According to PBE0-1/3, Te-site S (S_{Te}) (site 4 of 5) in Sn3Ge4Se2Te5 (Cm, No. 8) (20% S) (remark: doubtful) has a calculated widest gap near the Fermi level of 0.931 eV and a calculated gap between filled and empty levels of 0.931 eV.
According to PBEsol, W substituting for Nb in Ta2NbN3 (P-6) (1 in 6) has a substitution energy of 2.5 eV.